Computed values

TiPtNi₂Al₄ [R3m, #160] / SevenNet-0 (machine-learned potential) / ΔEf: -0.69 eV per atom
SnPS₃ [R3̄, #148] / r2SCAN-L (remark: doubtful: it includes the strain energy of another functional's geometry) / ΔEf: -0.36 eV per atom
Ga₃BN₂P₂ [P3m1, #156] / r2SCAN meta-GGA / ΔEf: 0.12 eV per atom
RbCoS2 [R-3m] / GGA-PBEsol / ΔEf: -0.68 eV per atom